DFT results

1. 4H-SiC (space group #186), Fe at an interstitial site (Fe<sub>i</sub>), 4H polytype, charge +1, spin 3/2, about C3v symmetry, nucleus: Si with 4 C at 1.86 to 1.94 Å and 1 Fe at 2.48 Å, 2.48 Å from the atom with the most spin, mean of 3 alike: DD-PBE0 on HSE06 geometries (remark: the isotropic part lacks core polarization) isotropic hyperfine constant a(²⁹Si) -4.98 MHz, axial spin-dipolar term b of the ²⁹Si A-tensor (A∥ = a<sub>iso</sub> + 2b) 0.71 MHz
2. diamond cubic Si (space group Fd-3m), B on Si's site next to interstitial Mn, charge 0, spin 2, about Cs symmetry, nucleus: Si with 4 Si at 2.35 to 2.47 Å and 1 Mn at 2.41 Å, 2.41 Å from the atom with the most spin: DD-PBE0 on HSE06 geometries (remark: the isotropic part lacks core polarization) isotropic hyperfine constant a(²⁹Si) 9.37 MHz, axial spin-dipolar term b of the ²⁹Si A-tensor (A∥ = a<sub>iso</sub> + 2b) 1.56 MHz
3. beta-Si<sub>3</sub>N<sub>4</sub>, complex formed by a N vacancy and Ti at the Si position (VN–TiSi), charge -3, spin 1, on the N site with 3 Si at a mean 1.74 Å, about Cs symmetry, nucleus: Si with 3 N at 1.79 to 1.84 Å and 1 Ti at 2.48 Å, 2.48 Å from the atom with the most spin, mean of 2 alike: HSE (remark: the ground state is unsure; the isotropic part lacks core polarization) isotropic hyperfine constant a(²⁹Si) 63.8 MHz, axial spin-dipolar term b of the ²⁹Si A-tensor (A∥ = a<sub>iso</sub> + 2b) -2.41 MHz
4. low quartz (SiO<sub>2</sub>), complex formed by C at the Si position and C at the O position (CSi–CO), charge -1, spin 1/2, about C1 symmetry, nucleus: Si with 3 O at 1.63 to 1.66 Å and 1 C at 1.85 Å, 1.85 Å from the atom with the most spin: r²SCAN on HSE06 geometries (remark: this charge is never the stable one; the isotropic part lacks core polarization) isotropic hyperfine constant a(²⁹Si) 47.5 MHz, axial spin-dipolar term b of the ²⁹Si A-tensor (A∥ = a<sub>iso</sub> + 2b) -3.35 MHz